Calculated properties

- ruthenium in Fm3̄m, under uniaxial compression along [111], all other stress components relaxed: r2SCAN (remark: past the first instability in r2SCAN) compressive true stress σ_true at 16% compressive strain 94.6 GPa
- scandium trialuminide in Pm3̄m, L12 phase, uniaxially compressed along [100] with the remaining stresses relaxed to zero: r2SCAN compressive true stress σ_true at 0.8% compressive strain 1.56 GPa, compressive true stress σ_true at 2% compressive strain 3.94 GPa, compressive true stress σ_true at 4% compressive strain 7.87 GPa, compressive true stress σ_true at 6% compressive strain 11.6 GPa, compressive true stress σ_true at 8% compressive strain 15.1 GPa, compressive true stress σ_true at 10% compressive strain 18.1 GPa
- PtAl2 in Fm-3m, fluorite-type structure, in compression along [110], other stresses relaxed: PBEsol (remark: past the first instability in r2SCAN) compressive true stress σ_true at 6% compressive strain 3.63 GPa, compressive true stress σ_true at 6.6% compressive strain 3.70 GPa, compressive true stress σ_true at 7% compressive strain 3.69 GPa, compressive true stress σ_true at 7.5% compressive strain 3.56 GPa, compressive true stress σ_true at 8% compressive strain 3.40 GPa
- aluminum arsenide in F4̄3m, under uniaxial compression along [110], all other stress components relaxed: RPBE compressive true stress σ_true at 12% compressive strain 16.2 GPa
- rhodium in Fm3̄m, under uniaxial compression along [110], all other stress components relaxed: r2SCAN (remark: past the first instability in r2SCAN) compressive true stress σ_true at 12% compressive strain 86.9 GPa, compressive true stress σ_true at 14% compressive strain 103.0 GPa, compressive true stress σ_true at 16% compressive strain 114.4 GPa, compressive true stress σ_true at 17.3% compressive strain 123.1 GPa, compressive true stress σ_true at 18% compressive strain 119.0 GPa, compressive true stress σ_true at 18.5% compressive strain 115.9 GPa
- titanium aluminide in P4/mmm, CuAu-type (L1_0), uniaxial-stress compression along [001]: r2SCAN (remark: past the first instability in r2SCAN) compressive true stress σ_true at 12% compressive strain 9.73 GPa, compressive true stress σ_true at 14% compressive strain 9.36 GPa